DFT results

When monoclinic O₂Zr (-1.2% axial strain in the [010] direction) is calculated with PBEsol, the energy relative to the unstrained cell is 1.202 meV/atom and the uniaxial stress, positive in tension is -2.670 GPa.
We ran r2SCAN on Pb₃SSnTe₃ (space group R3m) (-1% axial strain in the [0001] direction) and found that its energy relative to the unstrained cell is 0.581 meV/atom and its uniaxial stress, positive in tension is -0.356 GPa.
When scheelite-type BaO₄W ([110]–[001] shear strain: +1.2%) is calculated with PBEsol, the energy relative to the unstrained cell is 0.199 meV/atom and the shear stress is 0.324 GPa.
When Ta6C5 (space group C2/m) (+1% biaxial strain in the (001) plane) is calculated with SevenNet-l3i5 (machine-learned potential), the energy relative to the unstrained cell is 2.508 meV/atom and the mean in-plane stress, positive in tension is 3.268 GPa.
When AlN (space group Fm3̄m) (-3% biaxial (110) strain at constant perpendicular cell length) is calculated with r2SCAN, the energy relative to the unstrained cell is 37.88 meV/atom and the mean in-plane stress, positive in tension is -25.80 GPa.
When Al4SiC4 (space group P63mc) (+0.75% uniaxial strain along [11-20]) is calculated with LDA, the energy relative to the unstrained cell is 0.639 meV/atom and the uniaxial stress, positive in tension is 2.510 GPa.
We ran LDA on InN (space group F4̄3m) (+1% axial strain in the [110] direction) and found that its energy relative to the unstrained cell is 0.635 meV/atom and its uniaxial stress, positive in tension is 1.473 GPa.
When AcO₆ScTe (space group P312) (-1% axial strain in the [0001] direction) is calculated with r2SCAN, the energy relative to the unstrained cell is 0.523 meV/atom and the uniaxial stress, positive in tension is -1.124 GPa.
When Ca₃O₄Sr (space group Pm3̄m) (+3% biaxial (001) strain at constant perpendicular cell length) is calculated with PBEsol, the energy relative to the unstrained cell is 18.76 meV/atom and the mean in-plane stress, positive in tension is 6.613 GPa.
We ran MS-B86bl on alpha-Mg (-3.6% axial strain in the [112̄0] direction) (remark: doubtful) and found that its energy relative to the unstrained cell is 5.607 meV/atom.
We ran PET-OMAD-S+D3(BJ) (machine-learned potential) on GaBP2 (space group P3m1) (+3% biaxial strain in the (0001) plane, other dimensions held) and found that its energy relative to the unstrained cell is 20.91 meV/atom and its mean in-plane stress, positive in tension is 6.942 GPa.
We ran r2SCAN on Cl₃Cs₂Tl (space group Immm) (biaxial ε∥ = +1.5%, (001) plane) and found that its energy relative to the unstrained cell is 1.330 meV/atom and its mean in-plane stress, positive in tension is 0.353 GPa.
We ran PBEsol on NaLiCdO2 (space group P3m1) (+3% biaxial strain in the (11-20) plane, other dimensions held) and found that its energy relative to the unstrained cell is 9.859 meV/atom and its mean in-plane stress, positive in tension is 3.978 GPa.
When 6H-CSi (space group P6₃mc) (+3% biaxial (112̄0) strain at constant perpendicular cell length) is calculated with Vashishta (force field), the energy relative to the unstrained cell is 28.24 meV/atom and the mean in-plane stress, positive in tension is 13.31 GPa.
When AlAsB₂P₂ (space group I4̄m2) (biaxial ε∥ = -1.5%, (100) plane) is calculated with PBEsol, the energy relative to the unstrained cell is 6.569 meV/atom and the mean in-plane stress, positive in tension is -4.719 GPa.
When Al2B3N5 (space group R3m) (-2.25% biaxial strain in the (0001) plane) is calculated with PBEsol, the energy relative to the unstrained cell is 16.71 meV/atom and the mean in-plane stress, positive in tension is -16.23 GPa.